Computed values

[scalar-relativistic r2SCAN] isolated Ge⁰–Br⁰ atom pair, lowest-energy spin-unrestricted solution found: net number of unpaired spins (2 Å apart) = 1
[scalar-relativistic CCSD(T)] an isolated pair of neutral Be and Os atoms, lowest electronic state found, spin-unrestricted (remark: unlike r2SCAN's): net number of unpaired spins (1 Å apart) = 0.00
[scalar-relativistic Hartree-Fock] isolated Sb⁰–La⁰ atom pair, lowest-energy spin-unrestricted solution found (remark: unlike r2SCAN's): net number of unpaired spins (0.6 Å apart) = 4, net number of unpaired spins (0.8 Å apart) = 6, net number of unpaired spins (2.2 Å apart) = 2, net number of unpaired spins (2.4 Å apart) = 2
[scalar-relativistic r2SCAN] isolated neutral Sr–Sr atom pair, lowest-energy spin-unrestricted solution found: net number of unpaired spins (0.8 Å apart) = 0.00, net number of unpaired spins (0.9 Å apart) = 2, net number of unpaired spins (1 Å apart) = 0.00, net number of unpaired spins (1.1 Å apart) = 2, net number of unpaired spins (1.5 Å apart) = 2, net number of unpaired spins (1.6 Å apart) = 2
[scalar-relativistic MP2] isolated Zr⁰–Pb⁰ atom pair, lowest-energy spin-unrestricted solution found (remark: unlike r2SCAN's): net number of unpaired spins (2.2 Å apart) = 2, net number of unpaired spins (2.4 Å apart) = 2
[scalar-relativistic r2SCAN] isolated K⁰–Y⁰ atom pair, lowest-energy spin-unrestricted solution found (remark: spin-contaminated, so the true ground state's may differ): net number of unpaired spins (1.2 Å apart) = 0.00, net number of unpaired spins (1.3 Å apart) = 0.00
[scalar-relativistic r2SCAN] isolated Na⁰–Ga⁰ atom pair, lowest-energy spin-unrestricted solution found: net number of unpaired spins (1.6 Å apart) = 2, net number of unpaired spins (1.8 Å apart) = 2, net number of unpaired spins (2 Å apart) = 2, net number of unpaired spins (2.2 Å apart) = 2, net number of unpaired spins (2.4 Å apart) = 2, net number of unpaired spins (2.6 Å apart) = 2
[scalar-relativistic ωB97M-V] isolated Kr⁰–W⁰ atom pair, lowest-energy spin-unrestricted solution found (remark: unlike r2SCAN's): net number of unpaired spins (2.2 Å apart) = 4, net number of unpaired spins (2.4 Å apart) = 4
[scalar-relativistic LDA] isolated Al⁰–Au⁰ atom pair, lowest-energy spin-unrestricted solution found (remark: unlike r2SCAN's): net number of unpaired spins (0.6 Å apart) = 0.00, net number of unpaired spins (1.2 Å apart) = 0.00
[scalar-relativistic Hartree-Fock] isolated Ge⁰–W⁰ atom pair, lowest-energy spin-unrestricted solution found (remark: unlike r2SCAN's): net number of unpaired spins (1 Å apart) = 2, net number of unpaired spins (1.3 Å apart) = 4
[scalar-relativistic r2SCAN] isolated Be⁰–As⁰ atom pair, lowest-energy spin-unrestricted solution found: net number of unpaired spins (0.8 Å apart) = 1, net number of unpaired spins (0.9 Å apart) = 1, net number of unpaired spins (1 Å apart) = 1, net number of unpaired spins (1.1 Å apart) = 1, net number of unpaired spins (1.2 Å apart) = 1, net number of unpaired spins (1.3 Å apart) = 1
[scalar-relativistic CCSD(T)] an isolated pair of neutral Al and S atoms, lowest electronic state found, spin-unrestricted (remark: unlike r2SCAN's): net number of unpaired spins (0.3 Å apart) = 3